First-principles data

* TiN (Fm-3m), type A step edge (close-packed, square-microfaceted) on the titanium-terminated (111) face, one-layer step without reconstruction, taken from a (112) vicinal with 6.9 Å terraces, most stable PBEsol edge at the centre of the chemical potential window, lowest coordination at N (CN 3), 1.3 more N per period along the step than bulk and terraces account for, reported for the N atom of CN 5, counting neighbours out to 2.53 Å: GGA-PBEsol z − z_bulk (z along the outward normal of the vicinal surface) 0.02 Å, mean bond strain with respect to the bulk crystal -2.1 %
* polar Pca2₁ phase of ZrO2 with 12.5 cat.% Ho and compensating vacancies on 3.12% of O sites, relaxed lattice parameters and positions (zero stress), one Zr28Ho4O62 SQS, no configurational averaging: HSE06 hybrid DFT (remark: not checked against measurements; a more distorted form of the stress-free polar phase is lower) tr(ε_∞)/3 4.52
* germanium-doped InAlP2 (P-4m2) with [Ge_In] = 1.4×10²¹ cm⁻³ (12.5% of that sublattice), ordered alloy, periodic dopants in charge state q = 0, undoped lattice parameters from r2SCAN, w/o SOC: HSE06 on r2SCAN geometries (remark: not checked against measurements) calculated majority-spin in-gap impurity band centroid above the valence band edge 1.81 eV, calculated low-energy edge of the spin-majority impurity band (IB) in the forbidden gap, measured from the VB top 1.38 eV, calculated highest energy of the dopant-induced gap band in the majority spin channel with respect to the VBM 1.91 eV, occupancy of the majority-spin in-gap impurity band 100 %, percentage germanium character of the dopant-induced in-gap band in the majority spin channel 29 %, projection of the spin-up (majority) in-gap impurity band onto the atoms adjacent to Ge 42 %
* otherwise H-covered Si(001)-(2×1) with SB steps (rebonded), reaction Cl* + H* → HCl(g) (recombinative desorption) at the two atoms of the upper terrace's last dimer (Ge-Cl and Ge-H), surface cell area 4.73 nm²: rev-vdW-DF2//r2SCAN+rVV10 (remark: r2SCAN+rVV10 missed its lab check on barriers; no saddle was found) energy barrier 1.85 eV
* reaction Ru(Me-amd)(CO)* → Ru(CO)* + Me-amd* on Al/Ru-terminated RuAl(110), Me-amd: N,N'-dimethylacetamidinate: rev-vdW-DF2 (remark: this method missed its lab check) forward activation barrier from the adsorbed reactant 0.67 eV
* monoclinic ZrO2, complex formed by a Si-on-Zr substitution and a Ti-on-Zr substitution, charge +1, spin 1/2, about C1 symmetry, nucleus: Si with 4 O at 1.64 to 1.68 Å, part of the defect, 2.83 Å from the atom with the most spin: PBEsol on HSE06 geometries (remark: a lower, rearranged state exists; the isotropic part lacks core polarization) ²⁹Si a_iso 17.3 MHz, A_dip(²⁹Si) (A∥ = A_iso + 2A_dip) 0.77 MHz
* the reaction CHCHCHCHCCH* → CHCCHCHCHC* + H* on Cu(111): rev-vdW-DF2 (remark: this method missed its lab check) forward activation barrier from the adsorbed reactant 0.58 eV
* the reaction Ru(C6H6)(chd)* + O* → Ru(cyclo[CCHCHCHCHCH])(chd)* + OH* on Ru(0001), chd: 1,3-cyclohexadiene: harmonic transition-state theory on r2SCAN+rVV10//rev-vdW-DF2 (remark: the same calculation in rev-vdW-DF2 missed its lab check on barriers; an adsorbate's ring lies on the surface, and has nearly left its metal) 300 °C reverse rate constant per site at unit coverages, log10(k/s⁻¹) -15.7
* 4H-SiC, Ru-on-Si substitution, 4H polytype, charge -1, spin 1/2, on the hexagonal site of Si, about Cs symmetry, nucleus: Si with 4 C at 1.87 to 1.90 Å, 3.09 Å from the atom with the most spin, mean of 2 alike: r2SCAN on HSE06 geometries (remark: the isotropic part lacks core polarization) ²⁹Si a_iso -10.8 MHz, A_dip(²⁹Si) (A∥ = A_iso + 2A_dip) -0.74 MHz
* aqueous [Ba(H3SiO4)(H2O)8]⁺, capped square antiprismatic, singlet, ligand bound by 1 OH, protonated at O ×2 and coordinated O; ligand, in any protonation state: silicate: ωB97M-V/SMD//B3LYP-D4 with no outer waters maximum Ba–OH₂ Wiberg bond index 0.04
* TiSi (Pnma), Fe-on-Si substitution: RPBE on r2SCAN geometries (remark: not checked against measurements) solution energy of Fe relative to bulk Fe and bulk Si 1.45 eV
* GaP (F-43m) with Te on 6.25% of the P sites (1.5×10²¹ cm⁻³), periodic array of neutral dopants, at the undoped r2SCAN lattice, no spin-orbit coupling: HSE06 on r2SCAN geometries (remark: this method missed its lab check) calculated band gap change of the undoped host at the same electron concentration in a jellium background -0.061 eV
* elementary step SiH2I2* → SiHI2* + H* on tetragonal MoSi2(112) (Si termination) with C6H6 pre-adsorbed at 1.8 per nm², 1.65 nm² surface supercell: RPBE//rev-vdW-DF2 (remark: an adsorbed state may be short-lived) E_a,rev (from separately adsorbed products) 1.16 eV
* the reaction SiH3CH3* → SiH2CH3* + H* on Si-terminated CoSi2(111) precovered with 0.7 iPr-dad per nm², 1.49 nm² cell, iPr-dad: 1,4-diisopropyl-1,4-diazabutadiene: rev-vdW-DF2 (remark: this method missed its lab check on clean surfaces' barriers; DFT didn't follow the whole path; an earlier saddle may be higher; the clean surface's cell may differ in width) change in transition-state energy from the clean surface, with both energies relative to the gas -0.45 eV
* sphalerite ZnSe, B-on-Se substitution, q = -1, 2 unpaired spins, without phonon-carrier scattering: PBEsol (partly with r2SCAN force constants) + T-matrix and Boltzmann transport (remark: the same calculation in r2SCAN missed its lab check on dopants that give free carriers; the defect's scattering is probably a little low; leaves out scattering by the defect's spin or reorientation; from a small supercell, whose images affect the defect strongly) lattice thermal conductivity at 300 K for a defect concentration of 1 × 10¹⁷ cm⁻³ 18.1 W/(m·K), phonon thermal conductivity at 300 K and a defect density of 1 × 10¹⁸ cm⁻³ 18.1 W/(m·K), lattice thermal conductivity at 300 K for a defect concentration of 1 × 10¹⁹ cm⁻³ 17.5 W/(m·K), k_ph (300 K, defect conc. 1e20 cm⁻³) 13.7 W/(m·K), k_L (300 K, defect conc. 1e21 cm⁻³) 6.54 W/(m·K)
* TiN(111)/Hf0.5Zr0.5O2/TiN(111) heterostructure with an orthorhombic Hf0.5Zr0.5O2 layer, added Si atom (bonded to 1 O at 1.76 Å, 2 Ti at 2.57 to 2.59 Å and 1 Zr at 2.81 Å; 2.1 Å into the orthorhombic Hf0.5Zr0.5O2 from the electrode's outer plane that the polarization points towards) at Si on Zr's site (2.1 Å into the orthorhombic Hf0.5Zr0.5O2 from the electrode's outer plane that the polarization points towards) in a stack: r2SCAN ΔSCF (remark: atoms' shifts narrowly missed their lab check; one small model of the interface; includes a wider rearrangement of the stack; atoms move off their sites; the stack's own moments are left out; the oxide's binding energies are probably too high) Fermi-level-referenced Si 2p binding energy (calibrated with one measured line) 99.60 eV
* monoclinic HfO2 (P21/c), Sn on Hf's site next to Ti on Hf's site, charge -1, spin 1/2, about C1 symmetry, nucleus: Ti with 7 O at 2.02 to 2.28 Å, part of the defect and with the most spin: HSE06 hybrid DFT (remark: transition-metal guests' couplings missed their lab check; much of the isotropic part may be the PAW potential's error; the orbital term is left out, and may be large) smallest-magnitude principal value of the ⁴⁷Ti hyperfine tensor 7.44 MHz, principal value of A(⁴⁷Ti) with the second-largest magnitude 54.3 MHz, ⁴⁷Ti hyperfine matrix eigenvalue with the largest absolute value 67.7 MHz, core contribution to A_iso(⁴⁷Ti) 61.3 MHz
* GaSb (F-43m), Ga primary knock-on atom (PKA), struck atom coordinated to 4 Sb, 144 atoms per cell, 0 K, momentum transfer along [0.27 -0.77 1], 48° off the direction to a bonded atom, Ga lying 4.2 Å downrange at a lateral offset of 1.1 Å: r2SCAN molecular dynamics (remark: not checked against measurements; from the kinematics of one head-on collision with a free atom) minimum hydrogen ion kinetic energy to reach the recoil threshold for any stable defect 129 eV, minimum helium ion kinetic energy to reach the recoil threshold for any stable defect 35.3 eV, minimum boron ion kinetic energy to reach the recoil threshold for any stable defect 15.6 eV, minimum fluorine ion kinetic energy to reach the recoil threshold for any stable defect 10.8 eV, minimum argon ion kinetic energy to reach the recoil threshold for any stable defect 7.82 eV, minimum arsenic ion kinetic energy to reach the recoil threshold for any stable defect 7.25 eV
* gas-phase reaction HfCpCl3 + Si(OH)(NH2)3 → Hf(OSi(NH2)3)CpCl2 + HCl, second reactant: a molecular model of a silanol on nitride; surface modeled: silicon nitride: ωB97X-D3(BJ) (remark: the new group bends back onto the metal, which a surface may not allow) length of the new hafnium–oxygen bond in the first reaction product 2.00 Å, Mayer bond order of the first product's new hafnium–oxygen bond 0.95, Hirshfeld atomic charge of hafnium in product 1 0.60 e
* amorphous oxide with a metal composition of In:Ga:Zn = 2:1:3, O atom (bonded to 1 In and 3 Zn; 3.48 Å from the defect) at interstitial H (charge +1; as a hydroxyl; nearest metals Zn at 2.2 Å, Zn at 2.4 Å, Zn at 2.4 Å, Zn at 2.5 Å and Zn at 3.2 Å): LAK on r2SCAN geometries (remark: such values missed their lab check; a learned potential made the glass; includes a lasting rearrangement of the glass) ¹⁷O quadrupolar coupling constant C_Q -3.14 MHz
* amorphous oxide with a metal composition of In:Ga:Zn = 3:2:1, Ga atom (bonded to 4 O; 3.99 Å from the defect) at an O vacancy (charge +2; the missing O was bonded to 2 In, 1 Ga and 1 Zn; nearest metals Ga at 2.0 Å, In at 2.1 Å, Zn at 2.2 Å, In at 2.2 Å and In at 3.4 Å): r2SCAN meta-GGA (remark: such values missed their lab check; a learned potential made the glass) ⁷¹Ga quadrupole coupling constant (C_Q) 9.9 MHz, EFG tensor asymmetry 0.35
* α-cristobalite SiO2(101) with a single-silanol density of 4.9 nm⁻², reaction Al-O-H* + SiMe3(NMe2) → Al-O-SiMe3* + HNMe2 (next cycle's ligand exchange; following O-H* + AlMe3 → O-AlMe2* + CH4 and then O-AlMe2* + H2O → O-AlMe(OH)* + CH4 and then O-AlMe(OH)* + H2O → O-Al(OH)2* + CH4; the grafted Al is bonded to one O and one OH of the surface), 1.63 nm² surface cell: HSE06-D3(BJ)//r2SCAN+rVV10 (remark: r2SCAN+rVV10 missed its lab check on barriers; a higher saddle may lie on the way; the barrier may be largely the molecule's release from another site; the saddle covers only a later part of the step; the starting surface has a lower form) E_a (from the adsorbed state) 1.30 eV, saddle-point energy relative to the reactant asymptote 0.02 eV
* polar Pca2₁ phase of ZrO2 with 6.25 cat.% Nd and compensating vacancies on 1.56% of O sites, Zr30Nd2O63 SQS (one configuration), (001) film strained biaxially by +2%, collective polarization reversal, anions crossing the cation planes, Pbcm-mediated: r2SCAN+rVV10 (remark: this method missed its lab check; real films switch at far lower fields) intrinsic E_c from the steepest slope of the path (forward) 14.0 MV/cm, E_c,int from the path's maximum slope, backward direction 13.5 MV/cm
* bare Ni(111) substrate, ordered monolayer of the thiol C12H23F3S (R-SH → RS* + ½ H2, R = 12,12,12-trifluorododecyl): BEEF-vdW on rev-vdW-DF2 geometries (remark: not checked against measurements; a small difference, which magnifies errors) grafting energy per additional molecule between grafting densities of 3.21 and 3.85 nm⁻² (negative = favourable) -0.2 eV, grafting energy per additional molecule between grafting densities of 3.85 and 4.81 nm⁻² (negative = favourable) -2.9 eV